First-principles data

Calculations on a Mg(0001)/HfC(110) stack with r2SCAN+rVV10 yield a spacing of 2.09 Å.
With r2SCAN+rVV10, we obtain for an Al(111)/LaOCl(001) stack a spacing of 3.25 Å.
With r2SCAN+rVV10, we obtain for a Cu(001)/PbF2(110) stack a spacing of 2.30 Å.
With r2SCAN+rVV10, we obtain for a Pd(001)/SrF2(111) stack a spacing of 2.33 Å.
Calculations on a Pb(111)/ZrSiO4(101) stack with r2SCAN+rVV10 yield a spacing of 2.69 Å.
Calculations on Co(0001) on PbF2(110) (fluorite structure) with r2SCAN+rVV10 yield a spacing of 2.12 Å.
Calculations on a Pb(111)/rutile-type TiO2(101) stack with r2SCAN+rVV10 yield a spacing of 2.56 Å.
Calculations on Pb(001) on NaTaO3(001) (orthorhombic perovskite structure) with r2SCAN+rVV10 yield a spacing of 2.60 Å.
With r2SCAN+rVV10, we obtain for an Ag(001)/HfSiO4(100) stack a spacing of 2.11 Å.
With r2SCAN+rVV10, we obtain for Rh(111) on ZrO2(101) (tetragonal zirconia structure) a spacing of 2.00 Å.
With r2SCAN+rVV10, we obtain for Na(110) on ZrO2(−111) (baddeleyite structure) a spacing of 1.65 Å.
With r2SCAN+rVV10, we obtain for Sb(0001) on Al2O3(01−12) (corundum structure) a spacing of 2.70 Å.